Simulation summary

Formula, Space group, Functional, Result
Al1 Hf5 Zn4, #123, r2SCAN meta-GGA, ⟨q_Bader⟩(Hf) 0.97 e; ⟨q_Bader⟩(Zn) -1.03 e; ⟨q_Bader⟩(Al) -0.76 e
Cr2 Na3 Te6 Zr1, #12, r2SCAN+rVV10, ⟨q_Bader⟩(Na) 0.84 e; ⟨q_Bader⟩(Cr) 1.03 e; ⟨q_Bader⟩(Zr) 1.84 e; ⟨q_Bader⟩(Te) -1.07 e
Au1 La3 O1, #63, r2SCAN+rVV10, ⟨q_Bader⟩(La) 1.13 e; ⟨q_Bader⟩(Au) -1.93 e; ⟨q_Bader⟩(O) -1.45 e
Li2 Ni3 O8 Te1, #12, r2SCAN+U, ⟨q_Bader⟩(Li) 0.91 e; ⟨q_Bader⟩(Ni) 1.41 e; ⟨q_Bader⟩(Te) 3.37 e; ⟨q_Bader⟩(O) -1.18 e
Ba1 Ca2 Rh1 Sr1, #123, r2SCAN meta-GGA, ⟨q_Bader⟩(Ba) 0.79 e; ⟨q_Bader⟩(Sr) 0.09 e; ⟨q_Bader⟩(Ca) 0.99 e; ⟨q_Bader⟩(Rh) -2.86 e
YCoF6, C2, r2SCAN+U, ⟨q_Bader⟩(Y) 2.43 e; ⟨q_Bader⟩(Co) 2.04 e; ⟨q_Bader⟩(F) -0.75 e
Ba2 Ce1 Cr1 O6, #139, r2SCAN+U, ⟨q_Bader⟩(Ba) 1.58 e; ⟨q_Bader⟩(Ce) 2.29 e; ⟨q_Bader⟩(Cr) 2.10 e; ⟨q_Bader⟩(O) -1.26 e
Ni1 Pt2 Rb2 S4, #69, r2SCAN+rVV10, ⟨q_Bader⟩(Rb) 0.83 e; ⟨q_Bader⟩(Ni) 0.53 e; ⟨q_Bader⟩(Pt) 0.11 e; ⟨q_Bader⟩(S) -0.60 e
Sc3Pd2Al4, C2/m, r2SCAN meta-GGA, ⟨q_Bader⟩(Sc) 1.49 e; ⟨q_Bader⟩(Pd) -2.69 e; ⟨q_Bader⟩(Al) 0.23 e
Cu1 Rh1 Zn4, #63, r2SCAN meta-GGA, ⟨q_Bader⟩(Rh) -0.71 e; ⟨q_Bader⟩(Cu) -0.06 e; ⟨q_Bader⟩(Zn) 0.19 e
Pb3SnSe4, P4/mmm, r2SCAN+rVV10, ⟨q_Bader⟩(Pb) 0.94 e; ⟨q_Bader⟩(Sn) 0.92 e; ⟨q_Bader⟩(Se) -0.94 e
antiperovskite Sm₃InN, -, r2SCAN meta-GGA, ⟨q_Bader⟩(Sm) 1.33 e; ⟨q_Bader⟩(In) -2.04 e; ⟨q_Bader⟩(N) -1.94 e